Relaxed structures from a DFT study of Cl on O's site next to Li on Ga's site in Ga2O3 (C2/m); on the Ga site with 4 O at a mean 1.84 Å and the O site with 3 Ga at a mean 1.91 Å

They can include metastable forms, forms that only their symmetry keeps from distorting, and reference structures, such as a clean host or a free molecule. Many lattices were held, and may come from another functional. Learned potentials proposed many of the starting structures, and made any amorphous part.

A supercell with the defect (1 Cl, 67 Ga, 1 Li and 101 O atoms, charge +1, net moment 2 μB), relaxed in HSE06:
170
Lattice="-3.3507 -4.5598 -11.2842 -1.3888 -12.1593 5.641 -10.8679 6.0797 -5.6454" pbc="T T T"
Ga -13.53 1.516 -15.275
O -13.07 -4.558 -13.489
O -13.084 -1.508 -13.5
O -13.073 1.52 -13.498
Ga -10.193 -3.036 -12.924
Ga -10.183 -0.007 -12.943
O -9.197 -1.527 -12.642
O -9.244 -4.569 -12.448
Ga -13.432 -3.022 -12.353
Ga -13.446 -6.074 -12.349
Ga -13.419 0.005 -12.335
O -11.568 -6.076 -11.651
O -5.331 -4.511 -11.674
O -11.559 -3.025 -11.659
O -11.523 -0.002 -11.649
O -7.304 -6.084 -11.063
O -13.603 -7.59 -10.929
O -13.614 -4.56 -10.924
O -7.418 -3.037 -10.916
O -13.579 -1.514 -10.925
Ga -11.771 -7.61 -10.272
Li -8.893 -6.078 -10.27
Ga -11.779 -4.543 -10.273
Ga -5.523 -3.039 -10.257
Ga -11.673 -10.646 -10.24
Ga -5.569 -6.081 -10.24
Ga -11.683 -1.513 -10.244
Ga -11.687 1.516 -10.245
O -9.791 -7.679 -10.112
O -9.798 -4.481 -10.111
O -3.644 -6.079 -9.939
O -9.765 -1.52 -9.902
O -9.778 1.516 -9.914
Ga -8.714 -9.156 -9.618
Ga -8.72 -3.008 -9.615
Ga -8.786 0.005 -9.621
O -12.016 -12.161 -9.077
O -12.009 -9.113 -9.088
O -5.833 -7.623 -9.092
O -11.948 -6.077 -9.105
O -5.834 -4.538 -9.089
O -12.017 -3.044 -9.086
O -5.897 -1.524 -9.081
O -12.031 -0.001 -9.081
O -12.004 3.041 -9.094
Cl -8.154 -6.079 -8.151
O -8.326 -12.193 -7.855
O -8.302 0.015 -7.853
O -8.352 -9.146 -7.833
O -8.346 -3.019 -7.831
Ga -5.457 -10.638 -7.311
Ga -11.566 -9.132 -7.312
Ga -5.442 -7.602 -7.307
Ga -11.544 -6.077 -7.318
Ga -5.432 -4.545 -7.306
Ga -11.572 -3.025 -7.31
Ga -5.439 -1.515 -7.31
Ga -11.563 0.004 -7.309
Ga -11.527 3.032 -7.324
O -10.553 -7.608 -7.071
O -10.553 -4.546 -7.07
O -4.47 -12.159 -7.024
O -10.58 -10.649 -7.012
O -4.465 -9.125 -7.003
O -4.469 -6.076 -6.997
O -4.447 -3.028 -7
O -10.573 -1.515 -7.013
O -10.547 1.507 -7.034
O -10.548 4.558 -7.047
Ga -8.671 -13.709 -6.689
Ga -8.671 -10.695 -6.694
Ga -2.532 -3.035 -6.705
Ga -8.665 -1.474 -6.693
Ga -8.653 1.529 -6.683
Ga -8.704 -7.719 -6.56
Ga -8.704 -4.442 -6.558
O -6.78 -13.677 -6.014
O -6.793 -10.639 -6.006
O -12.901 -9.119 -6.022
O -6.791 -7.614 -5.995
O -12.884 -6.077 -6.032
O -6.785 -4.539 -5.992
O -6.777 -1.523 -5.999
O -6.773 1.519 -5.995
O -8.837 -12.166 -5.281
O -8.839 -6.071 -5.307
O -2.703 -4.554 -5.28
O -2.687 -1.515 -5.307
O -8.816 -0.008 -5.273
O -8.82 3.034 -5.271
O -8.844 -9.146 -5.245
O -8.834 -3.009 -5.238
Ga -6.956 -12.164 -4.595
Ga -6.935 -9.129 -4.573
Ga -13.063 -7.602 -4.613
Ga -6.928 -6.075 -4.587
Ga -6.919 -3.026 -4.584
Ga -6.932 0.006 -4.6
Ga -6.94 3.035 -4.583
O -5.015 -15.193 -4.282
O -5.051 -12.154 -4.272
O -5.039 -9.106 -4.261
O -11.142 -7.603 -4.313
O -5.031 -6.074 -4.266
O -11.144 -4.561 -4.309
O -5.031 -3.042 -4.259
O -11.166 -1.515 -4.27
O -5.036 -0.001 -4.27
O -11.135 1.507 -4.283
Ga -4.066 -13.669 -3.978
Ga -4.078 -10.633 -3.973
Ga -4.04 -7.592 -3.977
Ga -10.176 -6.083 -3.978
Ga -4.036 -4.558 -3.981
Ga -10.199 -3.032 -3.957
Ga -4.036 -1.519 -4.033
Ga -10.162 -0.006 -3.981
Ga -10.183 3.045 -3.993
Ga -10.193 -9.129 -3.949
O -7.285 -10.642 -3.431
O -7.295 -7.589 -3.438
O -7.268 -4.544 -3.423
O -7.246 -1.514 -3.413
O -7.264 1.503 -3.415
O -3.597 -1.524 -2.276
O -3.569 -13.671 -2.22
O -3.578 -10.636 -2.213
O -9.695 -9.115 -2.197
O -3.584 -7.593 -2.205
O -9.703 -6.083 -2.217
O -3.626 -4.54 -2.198
O -9.71 -3.035 -2.202
O -3.629 1.486 -2.202
Ga -6.825 -10.641 -1.657
Ga -6.827 -7.6 -1.663
Ga -6.837 -4.571 -1.645
Ga -6.871 -1.52 -1.64
O -5.835 -12.159 -1.372
O -5.838 -9.119 -1.38
O -5.842 -6.079 -1.365
O -11.95 -4.549 -1.408
O -5.893 -3.034 -1.173
Ga -3.917 -12.156 -1.059
Ga -3.927 -9.115 -1.05
Ga -10.064 -4.571 -1.06
Ga -10.041 -7.597 -1.037
Ga -3.926 -6.073 -1.045
Ga -3.856 -3.007 -1.043
Ga -3.857 -0.045 -1.045
O -2.035 -9.124 -0.37
O -8.159 -7.597 -0.358
O -2.033 -6.091 -0.371
O -8.198 -4.571 -0.374
O -1.977 -3.096 -0.388
O -4.087 -10.647 0.356
O -4.092 -7.607 0.359
O -10.219 -6.083 0.359
O -4.063 -4.569 0.364
Ga -2.199 -10.641 1.032
Ga -2.21 -7.598 1.045
Ga -2.167 -4.567 1.026
O -6.419 -9.132 1.367
O -6.406 -6.084 1.377
Ga -5.427 -10.648 1.654
Ga -5.433 -7.615 1.654
O -2.519 -12.162 2.184
O -2.543 -9.128 2.194
O -2.554 -6.079 2.199
Ga -2.053 -12.16 3.958
Ga -2.099 -9.123 3.971

A supercell with the defect (1 Cl, 67 Ga, 1 Li and 101 O atoms, charge +1), relaxed in HSE06:
170
Lattice="-3.3507 -4.5598 -11.2842 -1.3888 -12.1593 5.641 -10.8679 6.0797 -5.6454" pbc="T T T"
Ga -13.552 1.52 -15.27
O -13.05 -4.568 -13.487
O -13.08 -1.503 -13.501
O -13.069 1.527 -13.499
Ga -10.172 -3.042 -12.918
Ga -10.182 -0.004 -12.935
O -9.198 -4.592 -12.652
O -9.192 -1.521 -12.645
Ga -13.468 -6.063 -12.334
Ga -13.401 -3.026 -12.343
Ga -13.414 0.006 -12.335
O -5.357 -4.53 -11.664
O -11.549 -3 -11.668
O -11.605 -6.094 -11.648
O -11.523 0.014 -11.647
O -7.308 -6.119 -11.063
O -13.643 -7.603 -10.924
O -13.573 -4.558 -10.913
O -7.453 -3.052 -10.908
O -13.578 -1.497 -10.931
O -9.691 -7.674 -10.648
Ga -11.821 -7.583 -10.294
Ga -11.679 -10.645 -10.234
Ga -5.566 -6.07 -10.222
Li -8.915 -5.955 -10.232
Ga -11.693 -4.515 -10.201
Ga -5.571 -3.04 -10.247
Ga -11.686 -1.509 -10.235
Ga -11.676 1.517 -10.248
O -9.876 -4.49 -9.972
O -3.646 -6.082 -9.933
O -9.783 -1.517 -9.886
O -9.766 1.508 -9.909
Ga -8.695 -9.137 -9.682
Ga -8.83 -3.092 -9.613
Ga -8.78 -0.016 -9.619
O -12.004 -12.15 -9.075
O -11.896 -9.07 -9.106
O -5.814 -7.633 -9.095
O -11.98 -6.117 -9.093
O -5.848 -4.544 -9.077
O -12.109 -2.997 -9.058
O -5.893 -1.516 -9.077
O -12.044 0.017 -9.074
O -11.995 3.038 -9.09
Cl -8.145 -6.106 -8.141
O -8.329 -12.185 -7.856
O -8.399 -9.114 -7.889
O -8.279 0.012 -7.852
O -8.331 -3.015 -7.823
Ga -5.471 -13.681 -7.311
Ga -5.45 -10.633 -7.311
Ga -11.547 -9.114 -7.304
Ga -5.423 -7.607 -7.307
Ga -11.547 -6.072 -7.318
Ga -5.439 -4.548 -7.297
Ga -11.575 -3.018 -7.312
Ga -5.442 -1.52 -7.306
Ga -11.546 0 -7.313
Ga -11.46 3.029 -7.338
O -4.482 -12.16 -7.019
O -10.58 -10.643 -7.016
O -4.445 -9.13 -7.005
O -10.549 -7.59 -7.042
O -4.466 -6.073 -6.996
O -10.58 -4.541 -7.011
O -4.454 -3.034 -6.988
O -10.564 -1.516 -7.005
O -10.516 1.494 -7.033
O -10.535 4.575 -7.045
Ga -8.679 -13.711 -6.675
Ga -8.675 -10.684 -6.711
Ga -2.535 -3.036 -6.699
Ga -8.652 -1.482 -6.703
Ga -8.625 1.524 -6.686
Ga -8.7 -7.709 -6.563
Ga -8.718 -4.433 -6.576
O -6.792 -13.672 -6.006
O -6.8 -10.622 -6.025
O -12.895 -9.116 -6.027
O -6.779 -7.626 -5.998
O -12.889 -6.083 -6.025
O -6.786 -4.549 -5.979
O -6.768 -1.526 -5.984
O -6.761 1.521 -5.998
O -8.836 -12.161 -5.284
O -8.838 -9.145 -5.265
O -8.829 -6.07 -5.293
O -2.703 -4.544 -5.276
O -2.688 -1.523 -5.302
O -8.794 -0.02 -5.266
O -8.813 3.041 -5.275
O -8.833 -3.022 -5.223
Ga -6.961 -12.16 -4.595
Ga -6.919 -9.132 -4.584
Ga -13.059 -7.603 -4.616
Ga -6.922 -6.084 -4.597
Ga -6.923 -3.032 -4.6
Ga -6.92 0.005 -4.587
Ga -6.936 3.035 -4.577
O -5.049 -15.196 -4.277
O -5.053 -12.135 -4.276
O -5.024 -9.111 -4.261
O -11.139 -7.611 -4.301
O -5.029 -6.076 -4.261
O -11.156 -4.568 -4.28
O -11.162 -1.516 -4.265
O -5.024 0.002 -4.289
O -11.107 1.499 -4.28
O -5.042 -3.04 -4.239
Ga -4.107 -13.669 -3.97
Ga -4.043 -10.631 -3.976
Ga -10.179 -9.138 -3.958
Ga -4.028 -7.594 -3.979
Ga -10.176 -6.087 -3.977
Ga -4.043 -4.554 -3.988
Ga -10.204 -3.039 -3.95
Ga -4.039 -1.518 -4.031
Ga -10.141 -0.017 -3.979
Ga -10.17 3.047 -3.991
O -7.287 -10.635 -3.437
O -7.287 -7.594 -3.439
O -7.246 -4.537 -3.405
O -7.237 -1.556 -3.395
O -7.268 1.509 -3.419
O -3.606 -1.551 -2.268
O -3.58 -13.679 -2.221
O -3.574 -10.642 -2.206
O -9.69 -9.111 -2.201
O -3.602 -7.584 -2.199
O -9.694 -6.075 -2.214
O -3.693 -4.515 -2.186
O -9.732 -3.039 -2.189
O -3.602 1.494 -2.2
Ga -6.818 -10.653 -1.664
Ga -6.821 -7.632 -1.664
Ga -6.952 -4.676 -1.635
Ga -6.949 -1.449 -1.625
O -5.831 -12.168 -1.379
O -5.829 -9.136 -1.376
O -5.856 -6.093 -1.355
O -11.986 -4.556 -1.401
Ga -3.916 -12.16 -1.056
Ga -10.117 -4.574 -1.056
Ga -3.919 -9.119 -1.049
Ga -10.032 -7.593 -1.035
Ga -3.922 -6.076 -1.042
Ga -3.701 -3.005 -1.027
Ga -3.899 -0.042 -1.042
O -6.049 -3.098 -0.805
O -2.038 -9.116 -0.36
O -8.155 -7.594 -0.359
O -2.021 -6.087 -0.379
O -8.263 -4.595 -0.37
O -1.903 -3.105 -0.387
O -4.014 -4.564 0.349
O -4.087 -10.645 0.36
O -4.091 -7.592 0.36
O -10.23 -6.083 0.378
Ga -2.204 -10.645 1.038
Ga -2.205 -7.603 1.043
Ga -2.126 -4.582 1.039
O -6.396 -6.06 1.347
O -6.415 -9.123 1.367
Ga -5.424 -10.641 1.664
Ga -5.434 -7.603 1.655
O -2.534 -12.172 2.187
O -2.549 -9.126 2.196
O -2.545 -6.08 2.198
Ga -2.086 -12.168 3.963
